DFT results

formula & symmetry & functional & largest phonon band gap [1/cm] \\
\hline
Mg$_{2}$Zn$_{3}$SeS$_{4}$ & I-4m2 & r2SCAN & 9 \\
ZnIn2TeSe3 & P1 & r²SCAN+rVV10 & 19 \\